Q: What does r²SCAN give for Mo1 N18 Ta35 in #8?
A: The density is 15.50 g/cm³, the energy above competing phases is 14 meV/atom, the cohesive energy is 7.87 eV/atom and the states at Fermi level is 0.31 per eV per atom.